{"compound": "polar o-Hf0.5Zr0.5O2 with 6.25% of the cations replaced by Sn", "system": "clamped to the polar phase's (001) plane at 0% biaxial strain, in its own lowest orientation, one quasi-random Hf15Zr15Sn2O64 cell", "method": "DFT (LDA)", "remark": "not checked against measurements", "energy difference from the polar Pca2_1 film, E − E_film(Pca2_1) [meV per formula unit]": 0.0}
{"compound": "Sr-doped tetragonal (P42/nmc) ZrO2 with Sr on 6.25% of cation sites and compensating vacancies on 3.12% of O sites", "system": "clamped to the polar phase's (001) plane at -2% biaxial strain, in its own lowest orientation, one quasi-random Zr30Sr2O62 cell", "method": "DFT-PBEsol", "remark": "the same calculation in r2SCAN+rVV10 missed its lab check", "energy difference from the polar Pca2_1 film, E − E_film(Pca2_1) [meV per formula unit]": -17.5}
{"compound": "monoclinic ZrO2, space group P21/c, with Ce substituted on 12.5% of the cation sublattice", "system": "clamped to the polar phase's (001) plane at 0% biaxial strain, in its own lowest orientation, one quasi-random Zr28Ce4O64 cell", "method": "HSE06 on r2SCAN+rVV10 geometries", "remark": "not checked against measurements", "energy difference from the polar Pca2_1 film, E − E_film(Pca2_1) [meV per formula unit]": -28.2}
{"compound": "antipolar orthorhombic (Pbca) ZrO2 with uncompensated vacancies on 1.56% of the O sites", "system": "clamped to the polar phase's (001) plane at -2% biaxial strain, in its own lowest orientation, Zr32O63 cell", "method": "DFT (r2SCAN)", "remark": "not checked against measurements", "energy difference from the polar Pca2_1 film, E − E_film(Pca2_1) [meV per formula unit]": -38.0}
{"compound": "Er-substituted m-phase ZrO2 (P21/c) with an Er cation fraction of 6.25% and a compensating O-vacancy fraction of 1.56%", "system": "clamped to the polar phase's (111) plane at +2% biaxial strain, in its own lowest orientation, one quasi-random Zr30Er2O63 cell", "method": "r2SCAN+rVV10", "remark": "not checked against measurements", "energy difference from the polar Pca2_1 film, E − E_film(Pca2_1) [meV per formula unit]": -1.2}
{"compound": "Ba-doped tetragonal (P42/nmc) Hf0.5Zr0.5O2 with Ba on 6.25% of cation sites and compensating vacancies on 3.12% of O sites", "system": "clamped to the polar phase's (001) plane at +2% biaxial strain, in its own lowest orientation, one quasi-random Hf15Zr15Ba2O62 cell", "method": "HSE06 on r2SCAN+rVV10 geometries", "remark": "the same calculation in r2SCAN+rVV10 missed its lab check; the tetragonal cell is distorted, and is tetragonal only on average", "energy difference from the polar Pca2_1 film, E − E_film(Pca2_1) [meV per formula unit]": -0.3}
{"compound": "P21/c HfO2 with 6.25% of the cations replaced by La and 6.25% by Nb", "system": "clamped to the polar phase's (001) plane at +2% biaxial strain, in its own lowest orientation, one quasi-random Hf28La2Nb2O64 cell", "method": "r2SCAN+rVV10", "remark": "not checked against measurements", "energy difference from the polar Pca2_1 film, E − E_film(Pca2_1) [meV per formula unit]": -54.2}
{"compound": "HfO2 + 6.25 at.% Y (cation basis), orthorhombic Pbca, antipolar, with 1.56% of O sites empty to balance the dopant charge", "system": "clamped to the polar phase's (001) plane at +2% biaxial strain, in its own lowest orientation, one quasi-random Hf30Y2O63 cell", "method": "DFT (LDA)", "remark": "not checked against measurements", "energy difference from the polar Pca2_1 film, E − E_film(Pca2_1) [meV per formula unit]": -21.2}
{"compound": "HfO2 + 6.25 at.% Lu (cation basis), orthorhombic Pbca, antipolar, with 1.56% of O sites empty to balance the dopant charge", "system": "clamped to the polar phase's (001) plane at 0% biaxial strain, in its own lowest orientation, one quasi-random Hf30Lu2O63 cell", "method": "r2SCAN+rVV10", "remark": "not checked against measurements", "energy difference from the polar Pca2_1 film, E − E_film(Pca2_1) [meV per formula unit]": -13.6}
{"compound": "monoclinic (P21/c) ZrO2 with Y on 6.25% of the cation sites and Nb on 6.25% of the cation sites", "system": "clamped to the polar phase's (001) plane at +2% biaxial strain, in its own lowest orientation, one quasi-random Zr28Y2Nb2O64 cell", "method": "DFT (r2SCAN)", "remark": "not checked against measurements", "energy difference from the polar Pca2_1 film, E − E_film(Pca2_1) [meV per formula unit]": -72.3}
{"compound": "Al-substituted m-phase ZrO2 (P21/c) with an Al cation fraction of 12.5% and a compensating O-vacancy fraction of 3.12%", "system": "clamped to the polar phase's (001) plane at -2% biaxial strain, in its own lowest orientation, one quasi-random Zr28Al4O62 cell", "method": "DFT (r2SCAN)", "remark": "not checked against measurements; the polar phase is strongly distorted", "energy difference from the polar Pca2_1 film, E − E_film(Pca2_1) [meV per formula unit]": -34.8}
{"compound": "monoclinic ZrO2, space group P21/c, with Sn substituted on 6.25% of the cation sublattice", "system": "clamped to the polar phase's (001) plane at +2% biaxial strain, in its own lowest orientation, one quasi-random Zr30Sn2O64 cell", "method": "r2SCAN+rVV10", "remark": "not checked against measurements", "energy difference from the polar Pca2_1 film, E − E_film(Pca2_1) [meV per formula unit]": -58.0}
{"compound": "ZrO2 + 12.5 at.% Sc (cation basis), orthorhombic Pbca, antipolar, with 3.12% of O sites empty to balance the dopant charge", "system": "clamped to the polar phase's (001) plane at 0% biaxial strain, in its own lowest orientation, one quasi-random Zr28Sc4O62 cell", "method": "DFT (r2SCAN)", "remark": "not checked against measurements", "energy difference from the polar Pca2_1 film, E − E_film(Pca2_1) [meV per formula unit]": 0.5}
{"compound": "polar o-HfO2 with 12.5% of the cations replaced by Ce", "system": "clamped to the polar phase's (111) plane at +2% biaxial strain, in its own lowest orientation, one quasi-random Hf28Ce4O64 cell", "method": "DFT (LDA)", "remark": "not checked against measurements", "energy difference from the polar Pca2_1 film, E − E_film(Pca2_1) [meV per formula unit]": 0.0}
{"compound": "P21/c HfO2 with 6.25% of the cations replaced by La and 6.25% by Ta", "system": "clamped to the polar phase's (001) plane at -2% biaxial strain, in its own lowest orientation, one quasi-random Hf28La2Ta2O64 cell", "method": "DFT (r2SCAN)", "remark": "not checked against measurements", "energy difference from the polar Pca2_1 film, E − E_film(Pca2_1) [meV per formula unit]": -30.9}
{"compound": "Y,Ta-codoped polar orthorhombic Hf0.5Zr0.5O2 (Pca2₁) with 6.25% Y and 6.25% Ta on the cation sites", "system": "clamped to the polar phase's (001) plane at 0% biaxial strain, in its own lowest orientation, one quasi-random Hf14Zr14Y2Ta2O64 cell", "method": "r2SCAN+rVV10", "remark": "not checked against measurements", "energy difference from the polar Pca2_1 film, E − E_film(Pca2_1) [meV per formula unit]": 0.0}
{"compound": "La-substituted m-phase HfO2 (P21/c) with a La cation fraction of 6.25% and a compensating O-vacancy fraction of 1.56%", "system": "clamped to the polar phase's (001) plane at +1% biaxial strain, in its own lowest orientation, one quasi-random Hf30La2O63 cell", "method": "r2SCAN+rVV10", "remark": "not checked against measurements", "energy difference from the polar Pca2_1 film, E − E_film(Pca2_1) [meV per formula unit]": -16.1}
{"compound": "Al,Ta-codoped polar orthorhombic ZrO2 (Pca2₁) with 6.25% Al and 6.25% Ta on the cation sites", "system": "clamped to the polar phase's (001) plane at 0% biaxial strain, in its own lowest orientation, one quasi-random Zr28Al2Ta2O64 cell", "method": "r2SCAN+rVV10", "remark": "not checked against measurements", "energy difference from the polar Pca2_1 film, E − E_film(Pca2_1) [meV per formula unit]": 0.0}
{"compound": "tetragonal (P42/nmc) HfO2 with Al on 6.25% of the cation sites and Ta on 6.25% of the cation sites", "system": "clamped to the polar phase's (001) plane at -2% biaxial strain, in its own lowest orientation, one quasi-random Hf28Al2Ta2O64 cell", "method": "HSE06 on r2SCAN+rVV10 geometries", "remark": "the same calculation in r2SCAN+rVV10 missed its lab check; the tetragonal cell is distorted, and is tetragonal only on average", "energy difference from the polar Pca2_1 film, E − E_film(Pca2_1) [meV per formula unit]": 5.4}
{"compound": "vacancy-compensated, anion-doped Pca2₁ Hf0.5Zr0.5O2 with N on 3.12% of anion sites and 1.56% of O sites empty", "system": "clamped to the polar phase's (111) plane at -2% biaxial strain, in its own lowest orientation, one quasi-random Hf16Zr16O61N2 cell", "method": "HSE06 on r2SCAN+rVV10 geometries", "remark": "not checked against measurements", "energy difference from the polar Pca2_1 film, E − E_film(Pca2_1) [meV per formula unit]": -0.1}
{"compound": "vacancy-compensated Lu-doped Pca2₁ ZrO2, Lu on 6.25% of cation sites and vacancies on 1.56% of O sites", "system": "clamped to the polar phase's (001) plane at +2% biaxial strain, in its own lowest orientation, one quasi-random Zr30Lu2O63 cell", "method": "DFT-PBEsol", "remark": "not checked against measurements", "energy difference from the polar Pca2_1 film, E − E_film(Pca2_1) [meV per formula unit]": -13.0}
{"compound": "polar orthorhombic (Pca21) HfO2 with Ti on 6.25% of the cation sites", "system": "clamped to the polar phase's (001) plane at +1% biaxial strain, in its own lowest orientation, one quasi-random Hf30Ti2O64 cell", "method": "DFT (LDA)", "remark": "not checked against measurements", "energy difference from the polar Pca2_1 film, E − E_film(Pca2_1) [meV per formula unit]": -4.6}
{"compound": "Zn-substituted m-phase ZrO2 (P21/c) with a Zn cation fraction of 3.12% and a compensating O-vacancy fraction of 1.56%", "system": "clamped to the polar phase's (111) plane at +2% biaxial strain, in its own lowest orientation, one quasi-random Zr31ZnO63 cell", "method": "DFT (r2SCAN)", "remark": "not checked against measurements", "energy difference from the polar Pca2_1 film, E − E_film(Pca2_1) [meV per formula unit]": -14.6}
{"compound": "polar orthorhombic (Pca21) ZrO2 with Ti on 12.5% of the cation sites", "system": "clamped to the polar phase's (111) plane at -2% biaxial strain, in its own lowest orientation, one quasi-random Zr28Ti4O64 cell", "method": "DFT (LDA)", "remark": "not checked against measurements", "energy difference from the polar Pca2_1 film, E − E_film(Pca2_1) [meV per formula unit]": -0.5}
{"compound": "vacancy-compensated Er-doped Pca2₁ HfO2, Er on 6.25% of cation sites and vacancies on 1.56% of O sites", "system": "clamped to the polar phase's (111) plane at +2% biaxial strain, in its own lowest orientation, one quasi-random Hf30Er2O63 cell", "method": "DFT-PBEsol", "remark": "not checked against measurements", "energy difference from the polar Pca2_1 film, E − E_film(Pca2_1) [meV per formula unit]": 0.0}
{"compound": "vacancy-compensated Gd-doped Pca2₁ Hf0.5Zr0.5O2, Gd on 12.5% of cation sites and vacancies on 3.12% of O sites", "system": "clamped to the polar phase's (111) plane at 0% biaxial strain, in its own lowest orientation, one quasi-random Hf14Zr14Gd4O62 cell", "method": "r2SCAN+rVV10", "remark": "not checked against measurements", "energy difference from the polar Pca2_1 film, E − E_film(Pca2_1) [meV per formula unit]": 0.0}
{"compound": "polar orthorhombic (Pca21) Hf0.5Zr0.5O2 with Ba on 3.12% of the cation sites and compensating vacancies on 1.56% of the O sites", "system": "clamped to the polar phase's (111) plane at +1% biaxial strain, in its own lowest orientation, one quasi-random Zr16Hf15BaO63 cell", "method": "DFT-PBEsol", "remark": "not checked against measurements", "energy difference from the polar Pca2_1 film, E − E_film(Pca2_1) [meV per formula unit]": 0.0}
{"compound": "vacancy-compensated Sc-doped Pca2₁ HfO2, Sc on 12.5% of cation sites and vacancies on 3.12% of O sites", "system": "clamped to the polar phase's (001) plane at +2% biaxial strain, in its own lowest orientation, one quasi-random Hf28Sc4O62 cell", "method": "DFT (LDA)", "remark": "not checked against measurements", "energy difference from the polar Pca2_1 film, E − E_film(Pca2_1) [meV per formula unit]": -10.9}
{"compound": "vacancy-compensated Ca-doped Pca2₁ ZrO2, Ca on 6.25% of cation sites and vacancies on 3.12% of O sites", "system": "clamped to the polar phase's (001) plane at +2% biaxial strain, in its own lowest orientation, one quasi-random Zr30Ca2O62 cell", "method": "DFT (r2SCAN)", "remark": "not checked against measurements; the polar phase is strongly distorted", "energy difference from the polar Pca2_1 film, E − E_film(Pca2_1) [meV per formula unit]": -18.8}
{"compound": "Hf0.5Zr0.5O2 + 3.12 at.% Zn (cation basis), orthorhombic Pbca, antipolar, with 1.56% of O sites empty to balance the dopant charge", "system": "clamped to the polar phase's (111) plane at -2% biaxial strain, in its own lowest orientation, one quasi-random Zr16Hf15ZnO63 cell", "method": "HSE06 on r2SCAN+rVV10 geometries", "remark": "not checked against measurements", "energy difference from the polar Pca2_1 film, E − E_film(Pca2_1) [meV per formula unit]": -14.7}
{"compound": "Y+Ta co-substituted HfO2 with the tetragonal P42/nmc structure (cation-site fractions: 6.25% Y, 6.25% Ta)", "system": "clamped to the polar phase's (001) plane at 0% biaxial strain, in its own lowest orientation, one quasi-random Hf28Y2Ta2O64 cell", "method": "DFT (LDA)", "remark": "the same calculation in r2SCAN+rVV10 missed its lab check; the tetragonal cell is distorted, and is tetragonal only on average", "energy difference from the polar Pca2_1 film, E − E_film(Pca2_1) [meV per formula unit]": 57.3}
{"compound": "Gd-substituted m-phase HfO2 (P21/c) with a Gd cation fraction of 6.25% and a compensating O-vacancy fraction of 1.56%", "system": "clamped to the polar phase's (001) plane at -1% biaxial strain, in its own lowest orientation, one quasi-random Hf30Gd2O63 cell", "method": "HSE06 on r2SCAN+rVV10 geometries", "remark": "not checked against measurements", "energy difference from the polar Pca2_1 film, E − E_film(Pca2_1) [meV per formula unit]": -38.2}